Simulation summary

AgRuO(PO4) in Pnna by HSE06+D3 (remark: the magnetic order is undecided) => largest atomic moment 1.13 μB, magnetisation 0.00 T, lead of parallel spins over the best other order -97 meV per magnetic atom
Nb2MoO7 in P21/c by HSE06+D3 => theoretical band gap 0.19 eV
BiFe10O16 in C2/m by r2SCAN+U => density 5.39 g/cm³, energy above competing phases 124 meV/atom
kagome metal CsTi3Bi5 by DFT (r2SCAN) => shear modulus 15 GPa, Young's modulus 38 GPa